Calculated properties

Task: estimate the HSE06 result for an O vacancy holding two H in amorphous InGaZnO4 (cooled at 270 K/ps) (mean over sites) (remark: a learned potential made the glass; not checked against measurements; the RPA puts such levels lower in energy).
Answer: transition level below conduction band (+2/0) -0.52 eV and transition level below conduction band (+2/0, after any downhill hop at each charge) -0.44 eV